Q: What does r2SCAN give for ordered Mg₀.₇₅Zn₀.₂₅Te (space group Cmmm, orthorhombic) (+1.5% strain applied along the [001] axis)?
A: The volume is 26.2 Å³ per atom.

Task: estimate the GFN1-xTB (tight binding) result for ordered NbS₀.₅Se₁.₅ (space group P6̄m2, hexagonal).
Answer: volume 17.2 Å³ per atom

Task: estimate the PBE result for NbZrF₆ (space group Fm3̄m, cubic) ((001) in-plane biaxial strain of -3%).
Answer: volume 17.2 Å³ per atom

Task: estimate the AM05 result for PdCoOS (space group R3m) (-2.4% uniaxial strain along [0001]).
Answer: volume 12.6 Å³ per atom

Q: What does PET-OMat-S (machine-learned potential) give for Al₃GaPSb₂As (space group Pm, monoclinic)?
A: The volume is 25.9 Å³ per atom.

Task: estimate the PET-OMat-S (machine-learned potential) result for ordered Hf₀.₅Ti₀.₅B (space group Pmc2₁, orthorhombic) ((001) in-plane biaxial strain of -4.5%).
Answer: volume 11.0 Å³ per atom

Q: What does r2SCAN+rVV10 give for SbBP₂ (space group P3̄m1, trigonal)?
A: The volume is 18.2 Å³ per atom.

Q: What does CHGNet 0.3.0 (machine-learned potential) give for MnCoB2 (space group Pmn21)?
A: The volume is 8.0 Å³ per atom.